DFT results

Calculations on interstitial Cl in Al3Sc (Pm-3m) (most stable site, Cl taken from HCl with release of H2) with r²SCAN+rVV10 on rescaled r²SCAN geometries (remark: not checked against measurements) yield an energy of solution ΔE_sol (ZPE not included) of 4.18 eV and a ZPE-corrected solution energy (ZPE from r2SCAN) of 4.17 eV.

With r²SCAN+rVV10 on r²SCAN geometries, we obtain for an added Co atom in a-HfSiO₄ (charge +1, Fermi level at mid-gap, mean over cells' lowest sites) (remark: not checked against measurements; a learned potential made the glass) a dissolution energy relative to bulk Co of 1.02 eV and an E_sol (ref. free Co atom) of -3.87 eV.

Calculations on a substitutional Li impurity at the Si site (Li_{Si}) in tetragonal MoSi₂ (molybdenum silicide) (I4/mmm) with optB86b-vdW on r²SCAN geometries (remark: not checked against measurements; may not be converged with the cell's size) yield a Li impurity formation energy, referenced to bulk Li and bulk Si of 0.86 eV.

With PBEsol on r²SCAN geometries, we obtain for an added Na atom in a-TeO₂ (charge +1, Fermi level at mid-gap, mean over cells' lowest sites) (remark: not checked against measurements; a learned potential made the glass) a dissolution energy relative to bulk Na of -2.28 eV and an E_sol (ref. free Na atom) of -3.43 eV.

With PBE0-D3(BJ) on r²SCAN+rVV10 geometries, we obtain for one Kr atom in Si₂N₂O in non-crystalline form (at one cell's lowest site, centred 2.52 Å from the nearest atom of the undisturbed glass, closest contact Kr to O 2.74 Å) (remark: not checked against measurements; a learned potential made the glass) an E(host + dissolved gas) − E(host) − E(free gas) of 0.91 eV.

Calculations on one triplet O2 molecule in Si₄O₅N₂ in non-crystalline form (at one cell's lowest site, centred 2.69 Å from the nearest atom of the undisturbed glass, closest contact O to O 2.77 Å) with rev-vdW-DF2 on r²SCAN+rVV10 geometries (remark: not checked against measurements; a learned potential made the glass; the search can miss sites where the gas takes an electron or reacts) yield an E(host + dissolved gas) − E(host) − E(free gas) of -0.10 eV.

Calculations on one H2 molecule in OSG network (SiCOH) of composition Si₂₂C₂₂O₃₃H₆₆ with as many CH3 groups as silicon atoms (at one cell's lowest site, centred 2.37 Å from the nearest atom of the undisturbed glass, closest contact H to H 2.50 Å) with r²SCAN+rVV10 (remark: not checked against measurements; the glass is a bond-switching model) yield an E(host + dissolved gas) − E(host) − E(free gas) of -0.08 eV and an E_sol(with ZPE) − E_sol(without ZPE) of 0.06 eV.

With r²SCAN, we obtain for interstitial F in HfN (Fm-3m) (most stable site, F next to 4 Hf and 4 N, F taken from HF with release of H2) (remark: not checked against measurements) an energy of solution ΔE_sol (ZPE not included) of 2.86 eV and a solution energy E_sol including zero-point energy of 2.86 eV.

With rev-vdW-DF2 on r²SCAN+rVV10 geometries, we obtain for one Ar atom in Al₂SiO₅ in non-crystalline form (at one cell's lowest site, centred 2.48 Å from the nearest atom of the undisturbed glass, closest contact Ar to O 2.80 Å) (remark: not checked against measurements; a learned potential made the glass; bonds of the glass change; counted from a lower form of the glass) an E(host + dissolved gas) − E(host) − E(free gas) of 0.70 eV.

Calculations on vacancy-trapped chlorine in hexagonal Ru (P6₃/mmc) (Cl next to 9 Ru, including the vacancy's formation, Cl taken from HCl with release of H2) with r²SCAN (remark: not checked against measurements) yield an energy of solution ΔE_sol (ZPE not included) of 4.61 eV and a solution energy E_sol including zero-point energy of 4.60 eV.

With r²SCAN, we obtain for Al on N's site in TiN (Fm-3m) (remark: not checked against measurements) an Al impurity formation energy, referenced to bulk Al and N₂ of 9.29 eV.

Calculations on an added Na atom in a-Al₂SiO₅ (charge +1, Fermi level at mid-gap, mean over cells' lowest sites) with r²SCAN (remark: not checked against measurements; a learned potential made the glass) yield a dissolution energy relative to bulk Na of -2.38 eV and an E_sol (ref. free Na atom) of -3.45 eV.

With r²SCAN+rVV10 on rescaled r²SCAN geometries, we obtain for vacancy-trapped phosphorus in cubic Cu (Fm-3m) (P next to 12 Cu, including the vacancy's formation, P taken from PH3 with release of H2) (remark: not checked against measurements) an energy of solution ΔE_sol (ZPE not included) of -0.11 eV and a ZPE-corrected solution energy (ZPE from r2SCAN) of -0.32 eV.

With PBEsol on r²SCAN geometries, we obtain for an interstitial Co atom in borosilicate glass with a B:Si ratio of 4:15 (charge -1, Fermi level at mid-gap, mean over cells' lowest sites) (remark: not checked against measurements; the glass is a bond-switching model) a dissolution energy relative to bulk Co of 5.61 eV and an E_sol (ref. free Co atom) of -0.21 eV.

With r²SCAN+rVV10 on r²SCAN geometries, we obtain for an interstitial Al atom in borosilicate glass with a B:Si ratio of 4:15 (charge +1, Fermi level at mid-gap, mean over cells' lowest sites) (remark: not checked against measurements; the glass is a bond-switching model) a dissolution energy relative to bulk Al of 1.19 eV and an E_sol (ref. free Al atom) of -2.55 eV.

With r²SCAN+rVV10, we obtain for one He atom in hydrogenated amorphous carbon with 36 atomic percent hydrogen (simulated as C₉₆H₅₄) (at one cell's lowest site, centred 2.92 Å from the nearest atom of the undisturbed glass, closest contact He to H 2.92 Å) (remark: not checked against measurements; the glass is a bond-switching model) an E(host + dissolved gas) − E(host) − E(free gas) of -0.05 eV and an E_sol(with ZPE) − E_sol(without ZPE) of 0.01 eV.

Calculations on Cl in an interstitial position (Clᵢ) in cubic IrAl intermetallic (Pm-3m) (most stable site, Cl next to 2 Al and 2 Ir, Cl taken from HCl with release of H2) with r²SCAN (remark: not checked against measurements; the real crystal is probably full of vacancies, unlike this ideal one; the small cell strains the interstitial, raising its energy) yield an energy of solution ΔE_sol (ZPE not included) of 9.51 eV and a solution energy E_sol including zero-point energy of 9.54 eV.

With PBEsol on r²SCAN geometries, we obtain for an added Ru atom in a-Ta₄N₅ (relaxed from the largest voids, mean over sites) (remark: not checked against measurements; a learned potential made the glass; the glass settled further at some sites) a dissolution energy relative to bulk Ru of 0.76 eV.

Calculations on one NO molecule in non-crystalline SiC hydrogenated to 42 at.% H (cell formula Si₄₀C₄₄H₆₀) (at one cell's lowest site, centred 2.11 Å from the nearest atom of the undisturbed glass, closest contact N to H 1.88 Å) with r²SCAN on r²SCAN+rVV10 geometries (remark: not checked against measurements; the glass is a bond-switching model; the search can miss sites where the gas takes an electron or reacts) yield an E(host + dissolved gas) − E(host) − E(free gas) of 0.03 eV.

With RPBE on r²SCAN geometries, we obtain for a substitutional Ru impurity at the Si site (Ru_{Si}) in hexagonal Ti₃SiC₂ (P6₃/mmc) (remark: not checked against measurements) a Ru impurity formation energy, referenced to bulk Ru and bulk Si of 0.88 eV.

With PBE0-D3(BJ) on r²SCAN+rVV10 geometries, we obtain for one CO molecule in hydrogenated amorphous silicon carbonitride (a-SiCN:H, 21 at.% H, Si₄₆N₃₂C₂₆H₂₈ cell) (at one cell's lowest site, centred 2.35 Å from the nearest atom of the undisturbed glass, closest contact C to H 2.28 Å) (remark: not checked against measurements; the glass is a bond-switching model; for the intact gas, which may also react with the glass) an E(host + dissolved gas) − E(host) − E(free gas) of -0.26 eV.

Calculations on one CO molecule in densified SiO₂ glass (at one cell's lowest site, centred 2.42 Å from the nearest atom of the undisturbed glass, closest contact C to O 2.60 Å) with r²SCAN on r²SCAN+rVV10 geometries (remark: not checked against measurements; the glass is a bond-switching model) yield an E(host + dissolved gas) − E(host) − E(free gas) of 0.52 eV.

With RPBE on r²SCAN geometries, we obtain for a substitutional Zn impurity at the Ti site (Zn_{Ti}) in tetragonal TiAl₃ intermetallic (I4/mmm) (remark: not checked against measurements) a Zn impurity formation energy, referenced to bulk Zn and bulk Ti of 2.25 eV.

Calculations on one H2 molecule in amorphous organosilicate dielectric (SiCOH) with a CH₂ bridge fraction of 0.25 (model composition Si₃₂C₁₆O₄₈H₃₂) (at one cell's lowest site, centred 2.84 Å from the nearest atom of the undisturbed glass, closest contact H to H 2.79 Å) with rev-vdW-DF2 on r²SCAN+rVV10 geometries (remark: not checked against measurements; the glass is a bond-switching model) yield an E(host + dissolved gas) − E(host) − E(free gas) of -0.11 eV.